First-principles data

When NaBa<sub>3</sub>NbS<sub>6</sub> in No. 167 is calculated with HSE06 hybrid DFT, the computed min. direct gap is 1.82 eV and the bandgap calculated with spin–orbit coupling (SOC) is 1.75 eV. When SrCuSb in No. 194 is calculated with r2SCAN+rVV10, the computed min. direct gap is 0.77 eV and the bandgap calculated with spin–orbit coupling (SOC) is 0.00 eV. We ran HSE06 hybrid DFT on MgCrB<sub>14</sub> in No. 74 and found that its computed min. direct gap is 0.06 eV. We ran r2SCAN+rVV10 on Ca<sub>2</sub>CdSnCl<sub>8</sub> in No. 10 and found that its computed min. direct gap is 3.81 eV and its bandgap calculated with spin–orbit coupling (SOC) is 3.53 eV.